Simulation summary

Ni6SnPb in Cmmm, #65 was studied in DFT-HSE06, where its ΔHf equals -0.01 eV atom⁻¹.
Within r2SCAN+SOC, KRbTlI3 in C2/c, #15 (remark: doubtful: it includes the strain energy of another functional's geometry) is found to have a ΔHf of -1.48 eV atom⁻¹.
Within DFT-r2SCAN, MgZnCd3Te5 in P1 is found to have a ΔHf of -0.66 eV atom⁻¹.
BaSrCu2Si2 in P-3m1, #164 was studied in DFT-r2SCAN, where its ΔHf equals -0.34 eV atom⁻¹.
Within r2SCAN+D3(BJ), Te4As3PCl4 in P3m1, #156 is found to have a ΔHf of -0.35 eV atom⁻¹.
Within DFT-r2SCAN, Ga3BNAs3 in Cm, #8 is found to have a ΔHf of -0.14 eV atom⁻¹.
Within DFT-r2SCAN, ScInO3 in Pmn21 is found to have a ΔHf of -2.65 eV atom⁻¹.
sodium tellurate in I4/mmm, #139 was studied in mBEEF, where its ΔHf equals -1.57 eV atom⁻¹. In the lab, Na2TeO4 (phase not stated) shows a formation enthalpy of -1270.7 kJ/mol (298 K).
ZnRh2Pt in I4/mmm, #139 was studied in MACE-MPA-0 (machine-learned potential), where its ΔHf equals -0.20 eV atom⁻¹.
Within OFR2, IST in Immm, #71 (remark: doubtful: it includes the strain energy of another functional's geometry) is found to have a ΔHf of -0.28 eV atom⁻¹.
TaNb2Mn in Immm, #71 was studied in MACE-MPA-0 (machine-learned potential), where its ΔHf equals -0.06 eV atom⁻¹.
ZnCd3Se2Te2 in Cmm2, #35 was studied in PET-OMat-S (machine-learned potential), where its ΔHf equals -0.54 eV atom⁻¹.
Within DFT-HSE06, ZrIr2Zn in P4/mmm, #123 is found to have a ΔHf of -0.81 eV atom⁻¹.
PtZn2Ga in P6_3/mmc, #194 was studied in PET-OMat-S (machine-learned potential), where its ΔHf equals -0.42 eV atom⁻¹.
Within DFT-HSE06, Ga4P3N in Pm-3m, #221 is found to have a ΔHf of 0.28 eV atom⁻¹.
Within PET-MAD-S 1.6 (machine-learned potential), Zn3HgSe4 in Amm2, #38 is found to have a ΔHf of -0.64 eV atom⁻¹.